Simulation summary

When Mn substituting for V in Ta2VFe3 (space group R-3m) (1 in 4) is calculated with PET-OMat-S (machine-learned potential), the substitution energy is 0.1 eV.